Computed values

Pt12AuIn3 (space group P4/mmm, No. 123) was studied in DFT (r2SCAN), where its nearest neighbours (Pt–In) equals 2.82 Å, its nearest neighbours (Pt–Au) equals 2.83 Å and its nearest neighbours (Pt–Pt) equals 2.83 Å.